DFT results

DFT-PBEsol run on monoclinic Li2VInO4 in P2/m, #10 finished: net magnetic moment = 0.25 μB/atom
DFT-PBEsol run on orthorhombic KFeCl3 in Pnma, #62, -1.5% biaxial strain parallel to (010) finished: net magnetic moment = 0.80 μB/atom